Computed values

Task: estimate the r²SCAN+rVV10 result for the (-111) surface of HfF$_4$ (cell area 1.78 nm²).
Answer: slab VBM vs. vacuum -10.51 eV and LUMO level of the slab relative to vacuum -4.49 eV

Q: What does rev-vdW-DF2 give for solid Fe2(C4H8Se2)(CO)6 (C4H8Se2 has SMILES CC(C[Se-])C[Se-]) (orthorhombic molecular crystal, Pnma (No. 62), Z = 4) (remark: this method missed its lab check on differences between like compounds; this functional's sublimation energies depend on the pseudopotentials)?
A: The magnitude of the static lattice energy (vibrations neglected) is 105.8 kJ/mol, the ΔH$_{subl}$ at T = 298 K is 101.3 kJ/mol, the negative of the intermolecular contribution to the lattice energy (−U$_{inter}$) is 110.7 kJ/mol and the molecular relaxation energy (gas-phase minimum minus isolated molecule at its crystal geometry) is -4.9 kJ/mol.